Computed values

| Compound | System | Method | Remark | Quadrupole coupling C_Q of ¹⁷O [MHz] |
|---|---|---|---|---|
| In-Ga-Zn oxide (amorphous, 3:1:2 metal atomic ratio) | O atom (bonded to 2 In and 2 Zn at 1.97 to 2.21 Å), sample 5, generated by quenching, no defect introduced | LAK on r2SCAN geometries | such values missed their lab check; a learned potential made the glass | -1.56 |